Computed values

gas-phase dissociative electron attachment e⁻ + SnMe2Br2 → SnMe2Br⁻ + Br
functional: PBE0-D3(BJ)//ωB97X-D3(BJ)
remark: not checked against measurements
0 K thermochemical threshold energy: 1.19 eV

amorphous Si3N4 with surface densities of 4.3 NH2 and 4.3 NH per nm², reaction NH2* + HexSH → C6H13S* + NH3 (HexSH = hexanethiol), slab cell with a surface area of 1.16 nm²
functional: r2SCAN+rVV10
remark: not checked against measurements; its edge-sharing tetrahedra may be unusually reactive; one patch of a glass that a learned potential made; the slab has a lower form
ΔE_rxn (separated reactants → separated products): -0.37 eV

Si(100)-(2×1), with one H on each dimer atom, F atom (bonded to Si of the surface; one of 2 alike) of reacted F2 (split into 2 × F (on Si)), coverage 0.85 per nm²
functional: r2SCAN on r2SCAN+rVV10 geometries
remark: other products may be lower
ground-state Bader charge of F: -0.86 e
F Bader charge (core-hole state, incl. hole charge): -0.05 e
number of electrons gained by the adsorbate on core-hole formation from Bader analysis, which overestimates the charge transfer: 0.18

monoclinic ZrO2, zirconium-site germanium, best-case growth conditions for incorporation, μ_Ge = -3.38 eV and μ_Zr = -9.04 eV with the elemental standard states as zero
functional: r2SCAN with HSE06 band edges
remark: not checked against measurements
E_f(q = +2, EF = E_VBM): -0.22 eV
E_f(q = 0, EF = E_VBM): 1.42 eV
E_f(q = -1, EF = E_VBM): 5.39 eV
E_f(q = -2, EF = E_VBM): 8.90 eV
defect formation energy with EF halfway between the VBM and CBM: 1.42 eV

gaseous GaCl3(CO)⁺, doublet, cation of: carbonyltrichlorogallium
functional: ωB97X-D3(BJ)
shortest centre–ligand Ga–Cl bond distance: 2.065 Å
longest Ga(center)–Cl(ligand) distance: 2.199 Å
Ga–C interatomic distance: 2.195 Å
smallest C–Ga–Cl bond angle: 101 degrees
largest angle subtended at Ga by C and Cl: 106 degrees
minimum bond angle θ(Cl–Ga–Cl): 75 degrees

gas-phase dissociative electron attachment e⁻ + YCl3(NCMe) → YCl2(NCMe)⁻ (rearranged) + Cl, NCMe: acetonitrile
functional: B2GP-PLYP-D3(BJ)//ωB97X-D3(BJ)
remark: not checked against measurements
0 K thermochemical threshold energy: 1.78 eV

amorphous Al2O3 with 7.2 OH/nm², reaction Hf(MeCp)2Me2 → Hf(MeCp)2Me* + Me* (Hf(MeCp)2Me2 = dimethylbis(methylcyclopentadienyl)hafnium), slab cell with a surface area of 2.22 nm²
functional: r2SCAN+rVV10
remark: one patch of a glass that a learned potential made; the slab has a lower form
dTS(Hf–O) of the bond formed in the reaction: 2.27 Å
dTS(C–Al) of the bond formed in the reaction: 2.36 Å
dTS(Hf–C) of the bond cleaved in the reaction: 2.64 Å
lower limit on the imaginary-mode wavenumber at the TS: 313 cm^-1

a Si dangling bond (backed by three O) near the interface of SiO2 on Si(001) (model 4), 3.8 Å into the amorphous SiO2 from interface 1, total charge 0, reaction: Si• + H2 → Si-H + H
functional: r2SCAN+rVV10
remark: one path at one site in one model; the same calculation in HSE06 missed its lab check
Ea (forward): 0.41 eV
Ea,rev: 0.12 eV
EFS − EIS: 0.28 eV

isolated neutral He–Rb atom pair, lowest-lying state found, central collision (b = 0), energy in the centre-of-mass frame
functional: scalar-relativistic PBE0
remark: not checked against measurements
distance of closest approach at 1000 eV: 0.2452 Å
distance of closest approach at 3000 eV: 0.1396 Å

a free-standing (101) film of 2 cation layers cut from tetragonal (P42/nmc) HfO2, indexed on a 3.6 × 3.6 × 5.2 Å cell, with 4 × (O replaced by 2 F) on each face per 45 Å² cell
functional: r2SCAN+rVV10
remark: not checked against measurements; the film left that phase as it relaxed, and what it became depends on the search; the phase may yet survive in DFT
avg. bond length of surface F (bound to 1 cation): 1.88 Å
average Bader charge of surface F bonded to 1 cation: -0.65 e
average metal–fluorine bond distance for surface F bonded to 2 cations: 2.14 Å
average Bader charge of 2-fold coordinated surface F: -0.75 e
average metal–oxygen bond distance for surface O bonded to 3 cations: 2.08 Å
average Bader charge of 3-fold coordinated surface O: -1.28 e

a-InGaO (In:Ga = 1:1), O atom (neighbours In at 2.08 Å (which has 5 O), In at 2.09 Å (5 O), In at 2.14 Å (6 O); 2.43 Å from the defect) at an O vacancy holding one H (charge +1; as H on metal; the missing O was bonded to 3 In and 1 Ga; nearest metals Ga at 1.9 Å, In at 2.2 Å, In at 2.5 Å, In at 2.8 Å and In at 3.2 Å)
functional: LAK on r2SCAN geometries
remark: such values missed their lab check; a learned potential made the glass
oxygen-17 quadrupolar coupling C_Q: 4.52 MHz
quadrupole asymmetry parameter η: 0.55

gas-phase reaction cyclo[C(CH2CH3)CH2CH2CH2CH] → cyclo[C(CH2CH3)CHCH2CHCH] + H2
functional: r2SCAN+rVV10//PBE0-D3(BJ)
remark: the same calculation in ωB97M-V missed its lab check on main-group barriers
ΔH‡(298 K), single step: 222.4 kJ mol⁻¹

wurtzite AlN, migration of the antimony interstitial, path: the lowest for long-range travel within one plane, charge -1
functional: DFT-r2SCAN
remark: depends on the cell's size; a rival form or path lies close; not checked against measurements
migration barrier at a hydrostatic volumetric strain of -1.5%: 2.468 eV
migration barrier at a hydrostatic volumetric strain of +1.5%: 2.372 eV
migration barrier Em (ε_biaxial = -2%, (001) plane): 1.803 eV
migration barrier Em (ε_biaxial = +2%, (001) plane): 2.805 eV
minimum hopping barrier among orientations at ε = -1% under uniaxial stress σ ∥ [100]: 2.345 eV
minimum hopping barrier among orientations at ε = +1% under uniaxial stress σ ∥ [100]: 2.559 eV

wurtzite-phase ZnO, (0001) film, -3% biaxial strain, lowest-barrier unconstrained switching path found, 48 f.u.
functional: DFT-r2SCAN
remark: not checked against measurements
transition-state energy for polarization switching, relative to the initial polar state: 77.6 meV per formula unit

anatase TiO2, stress-free, space group I41/amd, the ideal anatase cell's axes a ≤ b
functional: r2SCAN+rVV10
remark: not checked against measurements; from finite fields, so perhaps 2-3% low
optical dielectric constant along the a axis: 6.13
ion-clamped dielectric constant along b: 6.13
optical-frequency dielectric constant for E ∥ c: 5.73

MoSi2 in I4/mmm, freestanding nanowire (growth direction [001], diameter 1.02 nm), 48 atoms per unit cell, composition Mo16Si32
functional: DFT-r2SCAN
remark: this method missed its lab check on elements' work functions
Φ: 4.33 eV

atomic O on the (110) surface of GaAs whose topmost Ga and As atoms each carry one OH and one H, respectively, adsorbate density 0.74 nm^-2
functional: rev-vdW-DF2//r2SCAN+rVV10
remark: not checked against measurements; the surface is metastable, as it has a lower form; at best metastable, as a reacted form is lower in r2SCAN+rVV10; a bond of the surface opens
adsorbate binding energy Eb (more negative = stronger binding): -4.58 eV
adsorption energy E_ads, with ½ E(O2) as the adsorbate reference: -1.50 eV

rutile TiO2 with 1 Ti replaced by Mg and 1 oxygen vacancy in a supercell of 12 formula units, most stable configuration found, fully relaxed, Pm symmetry, ideal rutile axes, a ≤ b
functional: PBEsol on r2SCAN+rVV10 geometries
remark: not checked against measurements
site-averaged aa component of the O Born effective charge tensor: -2.85 e
mean Born charge of oxygen in the b direction: -2.85 e
mean O Born charge Z* parallel to the c axis: -3.41 e

YAl3N4 in Cm, aluminum-site chromium, chemically ordered alloy, 2a site, 4 N neighbors, mean bond length 1.95 Å, elemental reservoirs
functional: DFT-HSE06
remark: a hybrid suits this metal reservoir poorly; not checked against measurements
defect formation energy with EF halfway between the VBM and CBM: 2.27 eV
stable charge state q at midgap EF: 0.00 e
E_f(q = +3, EF = E_VBM): -0.21 eV
E_f(q = +1, EF = E_VBM): 0.53 eV
E_f(q = 0, EF = E_VBM): 2.27 eV
E_f(q = -1, EF = E_VBM): 5.03 eV

gaseous Pt(CH3)2(CO)2, 10 Pa in 100 Pa of N2
functional: unimolecular rate theory on r2SCAN-D4//PBE0-D3(BJ)
remark: the same calculation in ωB97M-V missed its lab check on main-group rates
log10 of an upper bound on the total one-step unimolecular decomposition rate in s⁻¹ at 100 °C: -4.0
log10 of an upper bound on the total one-step unimolecular decomposition rate in s⁻¹ at 200 °C: 0.5
log10 of an upper bound on the total one-step unimolecular decomposition rate in s⁻¹ at 300 °C: 3.0
log10 of an upper bound on the total one-step unimolecular decomposition rate in s⁻¹ at 400 °C: 4.4
temperature giving an upper bound of 0.01 s⁻¹ on the total first-order rate constant for one-step unimolecular decomposition: 140 °C

wurtzite-structure AlN containing 4.17 at.% indium and 4.17 at.% yttrium relative to total cations, relaxed lattice parameters and positions (zero stress), one Al44In2Y2N48 SQS, no configurational averaging
functional: DFT-PBEsol
static dielectric constant in the c-plane, strain-clamped: 8.79
static dielectric constant along c at fixed strain: 10.49

CSL Σ3 asymmetric tilt grain boundary (77-5)/(-1 -1 11), common axis [1-10], in fcc rhodium
functional: RPBE
remark: not checked against measurements
work of separation (W_sep): 3.05 J m⁻²

free-OH-terminated a-SiO2 with 4.1 HF/nm² adsorbed (rearranged structure), A = 1.45 nm² per surface cell
functional: r2SCAN+rVV10
remark: a rebuilt layer, which a real surface needn't reach; from a provisional projection; one patch of a glass that a learned potential made
average Si-O back-bond ICOHP before surface modification (bonds that stay intact, surface Si that receives 1 added F): -8.65 eV
ICOHP_avg,after of retained Si–O back bonds for surface Si coordinated by 1 added F: -9.11 eV

aqueous cleavage of the Si-H bond of Si(SiH3)(PH2)(OH)-H (a cluster model of silicon with phosphorus) by OH⁻, 3 additional explicit H₂O, etchant at 1 mol L⁻¹, associative reaction path
functional: LC-ωPBE-D3(BJ)/SMD//B3LYP-D4
remark: this method missed its lab check
free energy of activation ΔG_act (25 °C, max. rise from reactants or any prior minimum): 56.2 kJ mol⁻¹
log10(k_Eyring/s⁻¹) per bond at 25 °C with 1 mol/L etchant: 2.9

a 4-layer stack of InSe in AbbA BaaB AccA CaaC stacking, sites lettered from the bottom, anions in capitals
functional: optB86b-vdW
remark: not checked against measurements
Δz between the facing atomic planes of layers 1 and 2 (bottom layer = 1): 3.073 Å
Δz between the facing atomic planes of layers 2 and 3 (bottom layer = 1): 3.002 Å
Δz between the facing atomic planes of layers 3 and 4 (bottom layer = 1): 3.073 Å

amorphous In-Ga-Zn oxide (In:Ga:Zn = 1:4:1), O atom (neighbours Ga at 1.85 Å (which has 3 O), Zn at 1.95 Å (4 O), In at 2.06 Å (6 O); 3.23 Å from the defect) at an O vacancy (charge 0; the missing O was bonded to 3 Ga; nearest metals Ga at 1.4 Å, Ga at 1.6 Å, Ga at 2.1 Å, Ga at 2.8 Å and Ga at 3.4 Å)
functional: r2SCAN ΔSCF
remark: not checked against measurements; a learned potential made the glass
ΔEB(O 1s) with respect to the pristine-film O average: -1.14 eV

H2O* + Cl* → HCl* + OH* on Al-terminated Al3Ta(110)
functional: r2SCAN+rVV10//rev-vdW-DF2
remark: not checked against measurements
ΔE of reaction with adsorbates at infinite separation: 0.48 eV

amorphous InGaZnO4 with 6.9 OH groups/nm², surface O atom (bonded to 2 Zn, and to Zr of the adsorbate; 0.2 Å below the adsorbate-free surface's top heavy atom) beside the adsorbed product of the step O-ZrCl3* + H2O → O-ZrCl2(OH)* + HCl (earlier: ZrCl4 binds at O-H and loses Cl as HCl), 0.86 nm⁻² coverage
functional: HSE06 ΔSCF on r2SCAN+rVV10 geometries
remark: its lab check passed, but had no case like this; one small patch, and a learned potential made the glass; the surface is metastable, as it has a lower form; the product may have lower forms
O 1s core ionization energy (relative to the vacuum level of the surface with no adsorbate, calibrated using one experimental peak): 534.85 eV
O 1s binding energy shift relative to the substrate peak: 0.32 eV

the gas-phase dissociation HfCp(NMe2)3 → Hf(NMe2)3 + Cp
functional: ωB97M-V//ωB97X-D3(BJ)
remark: not checked against measurements
bond dissociation energy at 0 K: 4.46 eV

a-InZnO (In:Zn = 1:1), Zn atom (bonded to 4 O; to 5 O without the defect; 1.91 Å from the defect) at an O vacancy (charge 0; the missing O was bonded to 1 In and 3 Zn; nearest metals Zn at 1.4 Å, Zn at 1.8 Å, Zn at 1.9 Å, In at 2.3 Å and Zn at 3.0 Å)
functional: DFT-r2SCAN
remark: such values missed their lab check; a learned potential made the glass
nuclear quadrupole coupling constant C_Q of ⁶⁷Zn: 7.0 MHz
quadrupole asymmetry parameter η: 0.67

gaseous NbS⁻, triplet, anion of: niobium monosulfide
functional: ωB97X-D3(BJ)
remark: a ground state's spin is unsure
zero point energy (ZPE): 0.033 eV
vibrational constant ωe: 530 cm^-1

reaction 7 AlH3(N(CH3)3)(g) + Ti(CH3)Cl3(g) → Al3Ti(s) + AlH2(CH3)(g) + 3 AlH2Cl(g) + 7 N(CH3)3(g) + 13/2 H2(g)
functional: CCSD(T) with measured sublimation enthalpies and rev-vdW-DF2's formation energy of the solid
298 K reaction enthalpy: 2.51 eV